With r2SCAN, we obtain for YMg4Cu2 (Cmmm) a mean Bader basin volume (Y) of 18.0 Å³, a mean Bader basin volume (Mg) of 12.6 Å³ and a mean Bader basin volume (Cu) of 36.8 Å³. Calculations on C14H8N2O8 (#41) with r2SCAN+rVV10 yield a mean Bader basin volume (C) of 8.4 Å³, a mean Bader basin volume (H) of 3.5 Å³, a mean Bader basin volume (O) of 16.8 Å³ and a mean Bader basin volume (N) of 14.5 Å³. With r2SCAN, we obtain for SnOF2 (#4) a mean Bader basin volume (Sn) of 9.9 Å³, a mean Bader basin volume (O) of 14.1 Å³ and a mean Bader basin volume (F) of 13.1 Å³. With r2SCAN, we obtain for CaPtSb (P-6m2) a mean Bader basin volume (Ca) of 14.0 Å³, a mean Bader basin volume (Pt) of 29.6 Å³ and a mean Bader basin volume (Sb) of 28.7 Å³. With r2SCAN, we obtain for Li7Ba2CuN4 (#44) a mean Bader basin volume (Li) of 3.6 Å³, a mean Bader basin volume (Ba) of 28.0 Å³, a mean Bader basin volume (Cu) of 21.5 Å³ and a mean Bader basin volume (N) of 25.5 Å³. With r2SCAN, we obtain for Sr3Cu2Au4 (#12) a mean Bader basin volume (Sr) of 19.1 Å³, a mean Bader basin volume (Cu) of 19.9 Å³ and a mean Bader basin volume (Au) of 30.5 Å³. With r2SCAN, we obtain for ScZrP (#62) a mean Bader basin volume (Sc) of 11.7 Å³, a mean Bader basin volume (Zr) of 18.7 Å³ and a mean Bader basin volume (P) of 24.4 Å³. With r2SCAN, we obtain for Cu5Sn (#5) a mean Bader basin volume (Cu) of 12.4 Å³ and a mean Bader basin volume (Sn) of 16.8 Å³.